Compound, Symmetry, Theory, Density of states within about 0.4 eV of the Fermi level [states/eV per atom]
Nb₂V₃Al, P6₃/mmc, DFT-HSE06, 0.805